Task: estimate the r2SCAN meta-GGA result for GdNbO₄(110) surface [C2/c] (14.4 Å film).
Answer: conduction band minimum below the vacuum level 1.5 eV